Task: estimate the DFT-r2SCAN result for the 12 O atoms (those within 4 Å of the defect) at an O vacancy holding one H (charge -1; as H on metal; the missing O was bonded to 1 In, 1 Ga and 1 Zn; nearest metals Ga at 1.9 Å, Zn at 1.9 Å, In at 2.2 Å, In at 3.5 Å and Ga at 3.5 Å) in amorphous InGaZnO_x (In/Ga/Zn molar ratio 2/1/2) (remark: not checked against measurements; a learned potential made the glass; it may ionize in a larger cell; metals trap two of the electrons, and in HSE06 such forms are almost never as stable as charge +1; without the cell's charged background, about 0.2 eV higher per unit of positive charge).
Answer: average defect-induced change in the initial-state O 1s binding energy of the same atoms 0.04 eV

Task: estimate the r²SCAN with half a core hole result for an O atom (neighbours Zn at 1.94 Å (which has 4 O), In at 2.07 Å (6 O), In at 2.10 Å (6 O)) in a-InGaZnO$_4$ (cooling rate 3 K/ps) (quenched, defect-free, sample ID 3, 1 eV broadening applied, energy calibrant: measured ZnO peak) (remark: not checked against measurements; a learned potential made the glass).
Answer: oxygen K-edge photoabsorption cross section at peak 1 of 5 0.87 Mb, absolute height of the 2nd of 5 peaks in the oxygen K-edge absorption spectrum 0.94 Mb, O K-edge XAS peak height (absolute cross section, 3rd of 5 peaks) 0.96 Mb, O K-edge absorption cross section at the 4th of 5 peaks 0.42 Mb and O K-edge absorption cross section at the 5th of 5 peaks 0.43 Mb

Q: What does rev-vdW-DF2 give for H-adatom-decorated Hf_Mo in isolated 1L 2H-MoS$_2$ (remark: the same atoms are lower as another defect; not checked against measurements)?
A: The binding energy (positive means attraction) for neutral defects is 1.40 eV.

Q: What does r²SCAN with half a core hole give for an O atom (of a hydroxyl; neighbours Zn at 2.03 Å (which has 4 O), Zn at 2.11 Å (5 O), In at 2.28 Å (5 O); H at 1.002 Å; 1.0 Å from the defect) at interstitial H (charge +1; as a hydroxyl; nearest metals Zn at 2.4 Å, Zn at 2.5 Å, Zn at 2.7 Å, Ga at 2.9 Å and In at 2.9 Å) in amorphous InGaZnO_x (In/Ga/Zn molar ratio 1/3/6) (1 eV broadening applied, energy calibrant: measured ZnO peak) (remark: not checked against measurements; a learned potential made the glass)?
A: The cross-section at the top of the only O K-edge NEXAFS peak is 1.48 Mb.

Q: What does PBE0-D3(BJ)//ωB97X-D3(BJ) give for the gas-phase ion-pair formation e⁻ + HfHCl3 → HfHCl2⁺ + Cl⁻ + e⁻ (remark: not checked against measurements)?
A: The minimum energy thermochemically required for the reaction at 0 K is 9.38 eV.

Task: estimate the r²SCAN+rVV10 result for Si$_2$Cl$_6$ adsorbate on a clean TiO$_2$(101) substrate (anatase phase) (associative (non-dissociative) adsorption at 0.86 nm⁻²) (remark: at best metastable, as a reacted form is lower in r2SCAN+rVV10).
Answer: shortest bond length between an Cl atom of the adsorbate and an Ti atom of the surface 2.87 Å, largest adsorption-induced change in Si-Si bond length 0.043 Å and largest change in Si-Cl bond length on adsorption 0.025 Å

Q: What does r²SCAN on r²SCAN+rVV10 geometries give for a surface Si atom (bonded to 3 Co and 2 Si, and to Cl of the adsorbate; level with the adsorbate-free surface's top heavy atom; one of 2 alike) beside reacted SiCl4 (split into Cl2Si (on Co) and 2 × Cl (on Co and Si)) on bare CoSi2(111), ending in a Si-Co-Si trilayer (coverage 0.91 per nm²) (remark: other products may be lower)?
A: The ground-state Bader charge of Si is 0.92 e and the final-state partial charge on Si from Bader analysis, including the charge of the core hole is -0.07 e.

Task: estimate the r²SCAN ΔSCF on r²SCAN+rVV10 geometries result for a Mg atom (bonded to 4 O of the surface) of the adsorbed product of the step O-H* + O-Mg(C5H5)* → (O)2Mg* + CpH (earlier: MgCp2 binds at O-H and loses Cp as CpH) on amorphous SiO$_2$ with a surface OH density of 4.1 nm⁻² (surface coverage 0.69 nm⁻²) (remark: its lab check passed, but had no case like this; one small patch, and a learned potential made the glass; the surface is metastable, as it has a lower form; its calibration, in a metal, may not carry over; the product may have lower forms).
Answer: Mg 2p3/2 core-level binding energy (CLBE, from the surface's pre-adsorption vacuum level, aligned to one measured peak) 57.93 eV

Task: estimate the ωB97X-D3(BJ) result for gaseous Mo(NMe2)2⁺ (quartet, cation of: bis(dimethylamido)molybdenum).
Answer: net Hirshfeld charge on the Mo atom 0.68 e, net Hirshfeld charge of each dimethylamido group 0.16 e, Hirshfeld atomic spin population of molybdenum 2.80 and ρ$_{spin}$(Hirshfeld) per NMe₂ ligand 0.10

Q: What does PBEsol on r²SCAN+rVV10 geometries give for a substrate-free HfO$_2$ film 5 cation layers thick, cut parallel to the (001) plane of the tetragonal P42/nmc crystal (indices based on a 3.6 × 3.6 × 5.2 Å unit cell, bare surfaces) (remark: not checked against measurements; it may have no barrier to the lower form; only metastable)?
A: The γ$_{surf}$ (mean of both faces) is 1.4 J/m², the energy measured from that of the bulk P21/c monoclinic structure is 590.9 meV per cation and the absolute vacuum-level difference between the two surfaces is 0.01 eV.

Q: What does PW6B95-D3(BJ)//ωB97X-D3(BJ) give for the pre-reaction complex of the gas-phase oxidative addition Mo(CO)5 + HI → MoHI(CO)5 (multiplicity: singlet) (remark: not checked against measurements)?
A: The enthalpy relative to the separated reactants at 298 K is -71.2 kJ mol⁻¹.

Task: estimate the r²SCAN+rVV10 result for a normal Si-O bond near the amorphous SiO$_2$/amorphous InGaZnO$_4$ interface (model 2) (2.1 Å into the amorphous SiO2 from interface 1, total charge 0, reaction: Si-O + H2 → Si-H + H-O) (remark: one path at one site in one model; may include a change elsewhere in the stack; the reactants have a lower arrangement; not checked against measurements).
Answer: forward activation energy 2.51 eV and ΔE$_{rxn}$ 1.53 eV

Task: estimate the ωB97X-D3(BJ) result for gaseous NH3⁺ (doublet, cation of: ammonia).
Answer: net Hirshfeld charge on the N atom 0.22 e, charge on each hydrogen atom by Hirshfeld partitioning 0.26 e, Hirshfeld atomic spin population of nitrogen 0.90 and Hirshfeld N$_α$ − N$_β$ for each H atom 0.04

Task: estimate the harmonic transition-state theory on RPBE//rev-vdW-DF2 result for the reaction AlH3Cl* → AlH2Cl* + H* on Ru(0001).
Answer: log10 k$_f$(200 °C) in s⁻¹ 13.0, log10 k$_f$(300 °C) in s⁻¹ 13.1, log10 k$_f$(400 °C) in s⁻¹ 13.1 and log10 of the site-normalized backward rate constant in s⁻¹ at unit coverages, 300 °C 13.1

Task: estimate the PBEsol ΔSCF on r²SCAN+rVV10 geometries result for an O atom (in C3H6O2; bonded to H and C) of reacted EtCOOH (inserted into a surface Si-Si bond) on (2×1)-reconstructed Si(100) surface with one Si–OH and one Si–H per dimer, all Si–OH on the same side of the row (surface coverage 0.85 nm⁻²) (remark: not checked against measurements; other products may be lower).
Answer: core-level O 1s binding-energy shift (relative to O bonded to H and C in gaseous EtCOOH) -2.84 eV

Q: What does DFT-HSE06 give for an O vacancy with added N near the interface of amorphous HfO2 on amorphous InGa3Zn2O8 (0.2 Å into the amorphous HfO2 from interface 1) (remark: one site in one model; shallow levels aren't counted; the passivant doesn't stay bonded at the defect; includes a wider rearrangement of the stack)?
A: The lowest-formation-energy charge state with the Fermi level at the valence band edge of amorphous InGa$_3$Zn$_2$O$_8$ is 4 e and the stable charge state at the CBM of amorphous InGa$_3$Zn$_2$O$_8$ is 3 e.